Q: What does ωB97M-V/SMD//B3LYP-D4 give for the scission of the Si-N bond of SiH(OH)$_2$-NHSiH$_3$ (a Si3N4 model cluster) by HF$_2$⁻ in aqueous solution (associative pathway, 3 additional explicit waters, etchant concentration 1 mol/L) (remark: this method missed its lab check)?
A: The E$_{elec}$(PC) rel. to isolated reactants is -89.4 kJ mol⁻¹.

Task: estimate the PBE0-D3(BJ) result for the gas-phase reaction ZnCl(OiPr) → ZnHCl + Me2CO (remark: not checked against measurements).
Answer: one-step enthalpic barrier at 298 K 128.5 kJ mol⁻¹ and entropy of activation at 298 K and 1 bar (one step) -6 J/(mol K)

Task: estimate the RPBE on r²SCAN geometries result for interstitial O at the coherent twin boundary on (111) in Cu in Fm$\bar{3}$m (remark: not checked against measurements).
Answer: E$_{seg}$ at the most favorable fault site, negative for attraction to the fault -0.121 eV

Task: estimate the B3LYP-D4/C-PCM result for the intermediate in the aqueous oxidation of the Si-Si bond of SiH2(OH)-SiH2BH3⁻ (a cluster model of boron-doped silicon) by HO2⁻ (3 further explicit waters, etchant at 1 mol/L, multistep oxidation; at this point: adduct) (remark: continuum solvation is poor at so high a charge).
Answer: silicon–silicon separation along the bond to the leaving group 2.374 Å

Task: estimate the a collision-limit estimate on PBE0-D3(BJ) with Lindemann falloff result for the gas-phase reaction Mo((CH3)3CN)2Cl2 → Mo((CH3)3CN)Cl2 + (CH3)3CN (remark: not checked against measurements; a species has a lower, rearranged form).
Answer: log10 of an upper bound on the rate constant in s⁻¹ at 300 °C, in 100 Pa of N$_2$ -16.4

Task: estimate the transition-state theory on r²SCAN+rVV10 result for an Au adatom on bare TiN(100) (remark: this method missed its lab check on barriers; the program warned about an electronic state; only a scale, as the barrier is under 3 kT).
Answer: single-path hopping rate in the most favorable direction at 25 °C 7.9e+10 s⁻¹, single-path hopping rate in the most favorable direction at 100 °C 1.1e+11 s⁻¹, single-path hopping rate in the most favorable direction at 250 °C 1.7e+11 s⁻¹ and single-path hopping rate in the most favorable direction at 400 °C 2.1e+11 s⁻¹

Q: What does HSE06 hybrid DFT give for H interstitial near the amorphous HfO$_2$/amorphous Al$_2$O$_3$ interface (1.4 Å deep in the amorphous Al$_2$O$_3$ measured from interface #2, number of bonds: 1 to O for charge +1 e, 2 to Hf for charge -1 e) (remark: one site in one model; the H stays a proton, with its electrons on the stack's own atoms; this method missed its lab check)?
A: The isotropic Hf-177 hyperfine coupling constant of the atom with the largest spin density, charge state 0 is 292.0 MHz.

Q: What does r²SCAN + T-matrix and Boltzmann transport give for Sr on Si's site in 4H-SiC in P63mc (4H polytype, quasi-cubic (k) Si site, charge -2, no free-carrier scattering, 1e20 defects/cm³, averaged over directions) (remark: this method missed its lab check on dopants that give free carriers; the defect's scattering is probably a little low; may not be converged in the phonon mesh)?
A: The lattice thermal conductivity reduction at room temperature is 67 % and the 300 K thermal resistivity rise due to defects is 4.7 m K/kW.

Q: What does PBE0-D3(BJ)//ωB97X-D3(BJ) give for the gas-phase dissociative ionization e⁻ + Ni(C2H4)(CO)2 → Ni(C2H4)(CO) + CO⁺ + 2 e⁻ (remark: not checked against measurements)?
A: The 0 K thermochemical threshold energy is 15.66 eV.

Q: What does r²SCAN+rVV10 give for yttrium-doped AlN, rocksalt phase, doping level 8.33% of cation sites (zero pressure, one Al$_{44}$Y$_4$N$_{48}$ SQS) (remark: this method missed its lab check)?
A: The relative energy with respect to the wurtzite phase is 336.8 meV per formula unit.

Q: What does r²SCAN+rVV10 give for polar orthorhombic ZrO$_2$ (space group 29) with cation-site Gd at 6.25% and compensating O vacancies on 1.56% of the O sublattice (zero stress, one Zr$_{30}$Gd$_2$O$_{63}$ SQS supercell, coherent switching, oxygen moving across the cation planes, Pbcm pathway)?
A: The mean anion displacement relative to the cations is 0.735 Å and the effective charge of an anion over its travel is -2.01 e.

Q: What does GGA-PBEsol give for a 2-atom Au cluster on bare α-Al2O3(0001) (lowest form found, unreacted with the surface) (remark: the same calculation in r2SCAN+rVV10 missed its lab check; the flat form isn't level)?
A: The energy gain per atom on clustering of isolated adatoms (positive if clustering is favorable) is 1.22 eV, the ΔE for detaching one adatom to infinite separation on the surface is 2.45 eV, the excess energy per atom relative to the bulk metal is 1.50 eV and the cohesive energy per atom of the adsorbed cluster, including its bonding to the surface, vs. free atoms (positive = bound) is 2.23 eV.